{"formula": "amorphous-phase HfAl2O5", "case": "reaction Hf-O + NH3 → Hf-NH2 + H-O of one molecule with one Hf-O bond, at one representative 2 Å Hf–O bond, attacked Hf coordinated by 7 O, leaving O by 1 Al and 2 Hf at 103° and 121° to that bond", "xc": "r²SCAN+rVV10", "remark": "a learned potential made the glass", "theoretical zone-centre energy gap of the cell prior to the molecule's arrival [eV]": 4.63, "theoretical HOMO–LUMO gap of the reactant-complex cell at Γ [eV]": 4.48}
{"formula": "amorphous-phase Zn2SiO4", "case": "reaction Si-O + H2 → Si-H + H-O of one molecule with one Si-O bond, for a representative 1.6 Å bond between the Si under attack (bound to 4 O) and the leaving-group O (bound to 1 Si and 2 Zn, at 96° and 149° to the bond)", "xc": "PBE0-D3(BJ) on r²SCAN+rVV10 geometries", "remark": "a learned potential made the glass; reducing the cations instead may be far more favourable; the attacked bond doesn't fully break", "theoretical band gap E_g at Γ for the transition structure [eV]": 4.25, "theoretical supercell band gap at Γ in the product state [eV]": 4.47}
{"formula": "a-SiCN:H with 21 at.% H (modeled as Si46N32C26H28)", "case": "reaction Si-H + H2 → Si-H + H2 of one molecule with one Si-H bond, single site chosen for low TS energy, bond length: 1.47 Å, attacked Si coordination: 1 H + 2 N + 1 C, leaving H coordination: 1 Si", "xc": "PBE0-D3(BJ) on r²SCAN+rVV10 geometries", "remark": "the glass is a bond-switching model; this glass's gap and easiest reactions may be those of defects; the highest of 2 saddles; the H passes by way of another atom", "theoretical band gap E_g at Γ for the transition structure [eV]": 4.50}
{"formula": "borophosphosilicate glass with three B and two P to 14 Si (modelled as Si28B6P4O75)", "case": "reaction Si-O + HBr → Si-Br + H-O of one molecule with one Si-O bond, at one 1.62 Å bond picked for a low transition state, with the attacked Si bonded to 4 O, and the leaving O to 1 B and 1 Si at an angle of 123° to the bond", "xc": "PBE0-D3(BJ) on r²SCAN+rVV10 geometries", "remark": "the glass is a bond-switching model", "theoretical zone-centre energy gap of the cell prior to the molecule's arrival [eV]": 7.63, "theoretical HOMO–LUMO gap of the reactant-complex cell at Γ [eV]": 7.34, "theoretical supercell band gap at Γ in the product state [eV]": 6.71}
{"formula": "amorphous-phase SnO2", "case": "reaction Sn-O + CH3OH → Sn-OCH3 + H-O of one molecule with one Sn-O bond, for cleavage of one 1.92 Å bond selected for a low transition-state energy, where the attacked Sn has 6 O neighbors and the departing O has 2 Sn neighbors, with an Sn–O–Sn angle of 140°", "xc": "PBE0-D3(BJ) on r²SCAN+rVV10 geometries", "remark": "a learned potential made the glass; the attacked bond doesn't fully break", "theoretical band gap E_g at Γ for the transition structure [eV]": 2.77, "theoretical supercell band gap at Γ in the product state [eV]": 2.78}
{"formula": "phosphosilicate glass with one P to eight Si (modelled as Si32P4O74)", "case": "reaction P-O + HBr → P-Br + H-O of one molecule with one P-O bond, at one 1.58 Å bond picked for a low transition state and for a low product, with the attacked P bonded to 4 O, and the leaving O to 1 P and 1 Si at an angle of 143° to the bond", "xc": "r²SCAN+rVV10", "remark": "the glass is a bond-switching model; the highest of 2 saddles; a higher saddle may lie on the way", "theoretical band gap E_g at Γ for the transition structure [eV]": 5.39}
{"formula": "a-SiC:H with 42 at.% H (modeled as Si40C44H60)", "case": "reaction Si-CH3 + HBr → Si-Br + CH4 of one molecule with one Si-CH3 bond, single reactive Si–C bond (1.87 Å, chosen for low TS energy), attacked Si coordinated to 1 H and 3 C, leaving C coordinated to 3 H and 1 Si, making 107°, 112° and 114° with the bond", "xc": "PBE0-D3(BJ) on r²SCAN+rVV10 geometries", "remark": "the glass is a bond-switching model", "theoretical zone-centre energy gap of the cell prior to the molecule's arrival [eV]": 4.32, "theoretical HOMO–LUMO gap of the reactant-complex cell at Γ [eV]": 4.33, "theoretical supercell band gap at Γ in the product state [eV]": 4.29}
{"formula": "amorphous As2Se3", "case": "reaction As-As + HCl → As-Cl + H-As of one molecule with one As-As bond, at one 2.48 Å bond picked as typical, with the attacked As bonded to 2 Se and 1 As, and the leaving As to 2 Se and 1 As at angles of 97° and 102° to the bond", "xc": "PBE0-D3(BJ) on r²SCAN+rVV10 geometries", "remark": "a learned potential made the glass; the attacked bond doesn't fully break", "theoretical band gap E_g at Γ for the transition structure [eV]": 2.25, "theoretical supercell band gap at Γ in the product state [eV]": 2.52}
{"formula": "amorphous WO3", "case": "reaction W-O + NH3 → W-NH2 + H-O of one molecule with one W-O bond, at one 1.93 Å bond picked as typical, with the attacked W bonded to 6 O, and the leaving O to 2 W at an angle of 109° to the bond", "xc": "PBE0-D3(BJ) on r²SCAN+rVV10 geometries", "remark": "a learned potential made the glass; its cells are open ones, with large voids", "theoretical zone-centre energy gap of the cell prior to the molecule's arrival [eV]": 4.51, "theoretical HOMO–LUMO gap of the reactant-complex cell at Γ [eV]": 4.62}
{"formula": "amorphous-phase La2Si2O7", "case": "reaction La-O + HBr → La-Br + H-O of one molecule with one La-O bond, single typical site, bond length 2.64 Å, first shell of target La: 8 O, of leaving O: 1 Si and 3 La, angles to the bond at O: 94°, 98°, 113°", "xc": "PBE0-D3(BJ) on r²SCAN+rVV10 geometries", "remark": "a learned potential made the glass", "theoretical zone-centre energy gap of the cell prior to the molecule's arrival [eV]": 6.96}
{"formula": "amorphous-phase HfSiO4", "case": "reaction Si-O + CH3OH → Si-OCH3 + H-O of one molecule with one Si-O bond, at a representative 1.63 Å Si–O bond, attacked Si coordinated by 4 O, leaving O by 1 Si and 1 Hf, Si–O–Hf angle 137°", "xc": "PBE0-D3(BJ) on r²SCAN+rVV10 geometries", "remark": "a learned potential made the glass", "theoretical zone-centre energy gap of the cell prior to the molecule's arrival [eV]": 6.71, "theoretical HOMO–LUMO gap of the reactant-complex cell at Γ [eV]": 6.70}
{"formula": "amorphous-phase InGaZnO4", "case": "reaction In-O + HBr → In-Br + H-O of one molecule with one In-O bond, single typical site, bond length 2.08 Å, first shell of target In: 6 O, of leaving O: 2 Ga and 2 In, angles to the bond at O: 104°, 122°, 131°", "xc": "PBE0-D3(BJ) on r²SCAN+rVV10 geometries", "remark": "a learned potential made the glass", "theoretical zone-centre energy gap of the cell prior to the molecule's arrival [eV]": 3.34}